[PBEsol] AlP, (110) film, about 10 Å thick, with N for the outermost P: ionization energy = 4.78 eV
[PET-OMAD-S (machine-learned potential)] RuSeTe (Pmn21, no. 31): compression modulus = 120 GPa